formula & space group & method & ρ_calc [g cm⁻³] & average nearest-neighbor distance ⟨dNN⟩ [Å] & cell parameter a [Å] & cell length b [Å] & cell length c [Å] & mean separation ⟨d⟩ between phosphorus and its 4 closest neighbors [Å] \\
\hline
orthorhombic ZnGeSbP & No. 24 & DFT (r2SCAN) & 5.043 & 2.448 & 5.726 & 5.805 & 11.52 & 2.401 \\